DFT results

Ni₃SbH in Pm-3m by DFT-r2SCAN → volume 10.5 Å³ per atom
CaInBrCl₂ in Cmcm by r2SCAN+rVV10 → volume 28.8 Å³ per atom
SrBePF in P4/nmm by DFT-r2SCAN → calculated least direct gap 1.70 eV
MgIn₂Te₄ (magnesium indium telluride) in I-42m by DFT-HSE06 → calculated least direct gap 1.52 eV
ScRu₂NbTe₂ (scandium ruthenium niobium telluride) in P-4m2 by DFT-r2SCAN → energy of formation -0.67 eV per atom
SnAsTe in P-3m1 by vdW-DF3-opt2 → energy of formation -0.13 eV per atom
beta-Li₃PO₄ by r2SCAN+rVV10 → net moment 0.00 μB per atom
half-Heusler LuNiBi in F-43m, temperature: 300 by Boltzmann equation in PET-MAD (on a structure that the potential relaxed and DFT didn't) → free path beyond which half of the heat is carried at 300 K by the Boltzmann equation in a learned potential 41.5 nm
Ba5SrC12O12N12 in R3 by DFT-HSE06 → calculated least direct gap 6.04 eV
CuGaGe₂P₄ in I-42m by DFT-r2SCAN → net moment 0.00 μB per atom
CsAlTe₂ (cesium aluminum telluride) in I4/mcm by DFT-HSE06 → calculated band gap 2.67 eV
KAlF4 in Cmcm by DFT-r2SCAN (remark: without LO-TO splitting) → top optical phonon 693 cm⁻¹
RaBeCl₄ (radium beryllium chloride) in I4₁/a by DFT (LDA) → reflectance at 58.4 nm by TDDFT 12.9 %, reflectance at 30.4 nm by TDDFT 0.35 %, depth of absorption at 58.4 nm by TDDFT 9.2 nm, depth of absorption at 30.4 nm by TDDFT 172.0 nm, depth of absorption at 30.4 nm over that at 58.4 nm 18.7
Ti3Nb3HgIn in Pmm2 by DFT-r2SCAN → density 8.36 g/cm³, energy above competing phases 22 meV/atom, states at Fermi level 0.90 per eV per atom
KLi₂ThP₂ (potassium lithium thorium phosphide) in P-3m1 by DFT-r2SCAN → energy of formation -0.97 eV per atom
ThVN₃ (thorium vanadium nitride) in Pmc2₁ by DFT-r2SCAN → net moment 0.00 μB per atom